Calculated properties

crystal	system	functional	remark	result
amorphous oxide of In and Ga in the atomic ratio 1:5	Ga atom (bonded to 4 O; to 5 O without the defect; 3.46 Å from the defect) at an O vacancy holding two H (charge 0; as two H on metals; the missing O was bonded to 1 In and 3 Ga; nearest metals Ga at 2.1 Å, Ga at 2.1 Å, In at 2.3 Å, Ga at 2.8 Å and In at 3.5 Å)	r²SCAN	not checked against measurements; a learned potential made the glass; with the core hole its sign may differ	initial-state Ga 1s core-level binding energy shift relative to the Ga average in the defect-free film 0.09 eV; Ga 1s BE shift (initial state only, same atom, defective minus pristine) -0.04 eV
gas-phase reaction TaCl5 + H2 → TaHCl4 + HCl	-	r2SCAN-D4//PBE0-D3(BJ)	not checked against measurements	reaction enthalpy at 298 K 118.8 kJ/mol